First-principles data

| crystal | symmetry | case | method | energy of substitution [eV] |
|---|---|---|---|---|
| Pb5STe4 | C2/m | Bi_Pb center (next to 6 Te), site fraction 1/15 | DFT-r2SCAN | 1.3 |